Computed values

We ran DFT (r2SCAN) on an adatom of palladium on the Pd–Si-terminated (11-21) facet of Pd2Si in the Fe2P structure (top atoms shifted to the lowest form found in the cut's own cell) (remark: not checked against measurements; the crystal distorts easily, so it may depend on the cell; the path runs obliquely to this direction) and found that its magnitude of the imaginary frequency at the saddle point, across [11-2] is 0.8 THz.
When the Si adatom on Si-terminated fluorite CoSi2(311) (ideal cut, lowest-energy termination) is calculated with DFT (r2SCAN) (remark: not checked against measurements; this ideal face wouldn't be stable in equilibrium), the magnitude of the imaginary frequency at the saddle point, across [0-11] is 2.7 THz.